Simulation summary

Within transition-state theory on r2SCAN+rVV10, the reaction O-H* + HfCp(NMe2)3 → O-Hf(C5H5)(NMe2)2* + HNMe2 (HfCp(NMe2)3 = (cyclopentadienyl)tris(dimethylamido)hafnium) at a full inhibitor layer of pivalic acid (bound by tBuCOOH + OH* → C5H9O2* + H2O; 2.8 per nm²) on amorphous SiO2 surface with an OH density of 4.1 nm⁻² (in-plane cell area 1.45 nm², pressure of the gas 10 Pa) (remark: not checked against measurements; a spectator ligand has slipped on or left its metal; one patch of a glass that a learned potential made; the slab has a lower form; with estimated vibrations) is found to have an Arrhenius activation energy at 250 °C, relative to the adsorbed state of 1.44 eV, a log10 of the frequency factor for reaction of the adsorbed molecule in s⁻¹ at 250 °C of 9.1, a log10(k/s⁻¹) from the adsorbed state at 250 °C of -4.7, a log10(k_rev/s⁻¹) at 250 °C of 8.8 and a log10 of the fraction of impinging molecules that react at 250 °C of -16.4.